DFT results

* melt-quenched amorphous InGaZnO₄ (quench rate 3 K/ps), Ga atom (bonded to 4 O; 3.80 Å from the defect) at interstitial H (charge +1; as a hydroxyl; nearest metals Ga at 2.3 Å, Ga at 2.6 Å, In at 2.8 Å, In at 3.1 Å and In at 3.1 Å): HSE06 on r2SCAN geometries (remark: such values missed their lab check; a learned potential made the glass) ⁷¹Ga quadrupole coupling C_Q (eQV_zz/h) 20.2 MHz